monoclinic Ge₃N₅Sc (No. 11) was studied in r²SCAN, where its mean atomic volume equals 12.2 Å³ per atom.
Mn2Te3 (P-31c) was studied in r²SCAN, where its mean atomic volume equals 26.7 Å³ per atom.